Calculated properties

HSE06 predicts that the (110) surface plane of barium strontium sulfide (BaSr₃S₄) [P4/mmm] (15.2 Å film) has a surface energy of 0.36 J m-2.
PBEsol gives Ta₄InSe₄S₄(001) surface [F4̄3m] (5.2 Å film) a surface energy of 0.47 J m-2.